First-principles data

1. monoclinic IrSiS [P2<sub>1</sub>/c], Se substitutional on S, under the most favorable growth conditions for the defect: r²SCAN with HSE06 band edges defect formation enthalpy with the Fermi energy at midgap 0.16 eV
2. hexagonal Y<sub>3</sub>CuSiS<sub>7</sub> [P6<sub>3</sub>], Si-on-Cu antisite defect, under the most favorable growth conditions for the defect: r²SCAN with HSE06 band edges (remark: further charges may be stable) defect formation enthalpy with the Fermi energy at midgap 1.26 eV
3. cubic ordered ZnTe<sub>0.25</sub>Se<sub>0.75</sub> [P-43m], Al substitutional on Zn, under the most favorable growth conditions for the defect: r²SCAN+rVV10 with HSE06 band edges defect formation enthalpy with the Fermi energy at midgap -0.11 eV
4. zinc-blende MgSe [F-43m], interstitial H, under the most favorable growth conditions for the defect: r²SCAN+rVV10 with HSE06 band edges defect formation enthalpy with the Fermi energy at midgap 2.13 eV
5. monoclinic CsGaSe<sub>3</sub> (cesium gallium selenide) [P2<sub>1</sub>/c], P substitutional on Se, 4e site at (0.05, 0.68, 0.86), most favorable growth conditions for the defect: r²SCAN+rVV10 with HSE06 band edges defect formation enthalpy with the Fermi energy at midgap 1.30 eV
6. Sr2ZnN2 [I4/mmm], Al on Zn's site, in the growth that favours it most: r²SCAN with HSE06 band edges defect formation enthalpy with the Fermi energy at midgap 1.34 eV
7. triclinic ordered GeSe<sub>0.75</sub>S<sub>0.25</sub> [P-1], N substitutional on Se, 2i site at (0.3, 0.81, 0.85), under the growth conditions most favorable for the defect: r²SCAN+rVV10 with HSE06 band edges (remark: further charges may be stable) defect formation enthalpy with the Fermi energy at midgap 1.72 eV
8. monoclinic Zr<sub>5</sub>Ti<sub>7</sub>O<sub>24</sub> (zirconium titanium oxide) [Pc], Eu substitutional on Zr, Wyckoff 2a (0.78, 0.25, 0.72), at the chemical potential limit that most favors the defect: r²SCAN with HSE06 band edges (remark: further charges may be stable) defect formation enthalpy with the Fermi energy at midgap 0.22 eV
9. monoclinic LaY<sub>3</sub>O<sub>6</sub> (lanthanum yttrium oxide) [C2], interstitial La, under the most favorable growth conditions for the defect: r²SCAN with HSE06 band edges defect formation enthalpy with the Fermi energy at midgap 0.49 eV
10. Ag2CdSnS4 [Pc], interstitial H, in the growth that favours it most: r²SCAN+rVV10 with HSE06 band edges defect formation enthalpy with the Fermi energy at midgap 1.04 eV
11. cubic CsGeBr3 [Pm-3m], Ge vacancy, in equilibrium with the phases into which the crystal would decompose: r²SCAN+rVV10 with HSE06 band edges (remark: By its imaginary polar vibration the perfect crystal would distort at 0 K, and these numbers are for the undistorted form; Its formation energy is below zero at every Fermi level, so either the crystal takes up this defect in bulk, or a competing phase that would limit it isn't listed) defect formation enthalpy with the Fermi energy at midgap -1.65 eV
12. rutile ZnF<sub>2</sub>, interstitial Li, under the most favorable growth conditions for the defect: r²SCAN with HSE06 band edges defect formation enthalpy with the Fermi energy at midgap -0.74 eV
13. La2SiO5 [C2/c], interstitial H, in the growth that favours it most: r²SCAN with HSE06 band edges defect formation enthalpy with the Fermi energy at midgap 0.69 eV
14. orthorhombic MgScGaO<sub>4</sub> (magnesium scandium gallium oxide) [Imma], Zr substitutional on Sc, under the most favorable growth conditions for the defect: r²SCAN with HSE06 band edges (remark: further charges may be stable) defect formation enthalpy with the Fermi energy at midgap -0.53 eV
15. antiperovskite Sr<sub>3</sub>GeO [Pnma], O vacancy, under the most favorable growth conditions for the defect: r²SCAN+rVV10 with HSE06 band edges (remark: further charges may be stable) defect formation enthalpy with the Fermi energy at midgap 0.85 eV
16. trigonal Ti<sub>2</sub>SnO<sub>6</sub> (titanium tin oxide) [P-31m], Fe substitutional on Sn, under the most favorable growth conditions for the defect: r²SCAN with HSE06 band edges (remark: further charges may be stable) defect formation enthalpy with the Fermi energy at midgap 1.11 eV
17. HfS2 [Fd-3m], Nb on Hf's site, in the growth that favours it most: r²SCAN with HSE06 band edges defect formation enthalpy with the Fermi energy at midgap 0.31 eV
18. monoclinic YWN<sub>3</sub> (yttrium tungsten nitride) [C2/c], interstitial H, under the most favorable growth conditions for the defect: r²SCAN with HSE06 band edges defect formation enthalpy with the Fermi energy at midgap 0.43 eV
19. orthorhombic Ta<sub>2</sub>Ni<sub>3</sub>S<sub>8</sub> (tantalum nickel sulfide) [Pbam], Ni-on-Ta antisite defect, under the most favorable growth conditions for the defect: r²SCAN with HSE06 band edges defect formation enthalpy with the Fermi energy at midgap 1.65 eV
20. monoclinic Cu<sub>2</sub>HfTe<sub>2</sub>S [C2/m], Co substitutional on Hf, under the most favorable growth conditions for the defect: r²SCAN with HSE06 band edges (remark: further charges may be stable) defect formation enthalpy with the Fermi energy at midgap 1.23 eV
21. tetragonal BeZnSi<sub>2</sub>P<sub>4</sub> [I-4], Ni substitutional on Zn, under the most favorable growth conditions for the defect: r²SCAN with HSE06 band edges defect formation enthalpy with the Fermi energy at midgap 0.80 eV
22. 3R beta-CuSCN [R3m], Cu vacancy, chemical potentials set by the host's decomposition products: r²SCAN with HSE06 band edges (remark: further charges may be stable) defect formation enthalpy with the Fermi energy at midgap -0.93 eV
23. orthorhombic ordered InAs<sub>0.75</sub>P<sub>0.25</sub> [Pmm2], In vacancy, Wyckoff 1a (0, 0, 0), at the chemical potential limit that most favors the defect: r²SCAN+rVV10 with HSE06 band edges (remark: further charges may be stable) defect formation enthalpy with the Fermi energy at midgap 2.64 eV
24. GeSiO4 [P3121], Si on Ge's site, in the growth that favours it most: r²SCAN with HSE06 band edges (remark: Its formation energy is below zero at every Fermi level, so either the crystal takes up this defect in bulk, or a competing phase that would limit it isn't listed) defect formation enthalpy with the Fermi energy at midgap -0.37 eV
25. tetragonal Ta<sub>4</sub>Co<sub>5</sub>As<sub>5</sub> (tantalum cobalt arsenide) [I-4], O substitutional on As, growth environment most conducive to this defect, lattice site 2c (0, 0.5, 0.25): r²SCAN with HSE06 band edges defect formation enthalpy with the Fermi energy at midgap 5.10 eV
26. B20 RuGe, Si substitutional on Ge, under the most favorable growth conditions for the defect: r²SCAN with HSE06 band edges defect formation enthalpy with the Fermi energy at midgap 0.11 eV
27. orthorhombic K<sub>2</sub>LiAlP<sub>2</sub> (potassium lithium aluminum phosphide) [Ibam], K vacancy, under the most favorable growth conditions for the defect: r²SCAN with HSE06 band edges (remark: further charges may be stable) defect formation enthalpy with the Fermi energy at midgap 0.04 eV
28. tetragonal SrAu<sub>2</sub>S<sub>2</sub> (strontium gold sulfide) [I4<sub>1</sub>/amd], Sr vacancy, under the most favorable growth conditions for the defect: r²SCAN+rVV10 with HSE06 band edges (remark: further charges may be stable) defect formation enthalpy with the Fermi energy at midgap 0.58 eV
29. TbTaO4 [#15], interstitial O (O_i), at the allowed chemical potentials that minimize its formation energy: r²SCAN with HSE06 band edges defect formation enthalpy with the Fermi energy at midgap 2.40 eV
30. KLaTe2 [R-3m], La vacancy, in the growth that favours it most: r²SCAN+rVV10 with HSE06 band edges (remark: further charges may be stable) defect formation enthalpy with the Fermi energy at midgap 2.16 eV
31. BaAgScSe3 [P21/m], La on Ba's site, in the growth that favours it most: r²SCAN+rVV10 with HSE06 band edges defect formation enthalpy with the Fermi energy at midgap 0.94 eV
32. cinnabar HgTe, Sb substitutional on Te, under the most favorable growth conditions for the defect: r²SCAN+rVV10 with HSE06 band edges defect formation enthalpy with the Fermi energy at midgap 0.28 eV